{"compound": "Sr5CaAl2O8F2", "space_group": "Fmm2", "system": "F vacancy", "method": "r²SCAN with HSE06 band edges", "photoluminescence linewidth at 300 K for recombination of a valence-band hole with the defect in charge state 0 [eV]": 0.63}
{"compound": "Ca3S2Se", "space_group": "P-3m1, #164", "system": "substitutional fluorine impurity at the sulfur site (F_S)", "method": "r²SCAN with HSE06 band edges", "transition level ε(+1/0) measured from the VBM [eV]": 3.06, "transition level ε(+1/0) measured down from the CBM [eV]": 0.05}
{"compound": "CdMg2Se3", "space_group": "Cc, #9", "system": "magnesium vacancy defect (Vac_Mg), Wyckoff position 4a at (0, 0.08, 0), chemical potentials most favourable to the defect", "method": "r²SCAN+rVV10 with HSE06 band edges", "formation energy for E_F in the middle of the band gap [eV]": 1.80}
{"compound": "AlBr4Cu", "space_group": "P-42c, #112", "system": "substitutional selenium impurity at the bromine site (Se_Br)", "method": "r²SCAN+rVV10 with HSE06 band edges", "remark": "further charges may be stable", "transition level ε(0/−1) measured from the VBM [eV]": 1.88, "transition level ε(0/−1) measured down from the CBM [eV]": 2.11}